formula  symmetry  theory  ΔH$_{f}$ [eV/atom]
Zn$_{5}$SbTe$_{3}$Br  P1, No. 1  r2SCAN  -0.5